Computed values

A Cl atom (in Cl3Ti; bonded to Ti; one of 3 alike) of the adsorbed product of the step TiCl4 → TiCl3* + Cl* on bare (110) face of InAs (0.64 nm⁻² coverage) was studied in r2SCAN+rVV10 (remark: the product may have lower forms), where its bond length Cl-Ti equals 2.22 Å and its height above the adsorbate-free surface's top heavy atom equals 1.4 Å.